DFT results

## ordered HfTi2Si0.5Ge0.5O8 (Immm)
r2SCAN meta-GGA results
absorption edge at α = 10 μm⁻¹: 3.440 eV
reflectivity R(λ = 589 nm): 18.05 %
refractive index at 589 nm: 2.477
imaginary part of the refractive index at 589 nm: 0.000
refractive index at 193 nm: 2.468
imaginary part of the refractive index at 193 nm: 1.026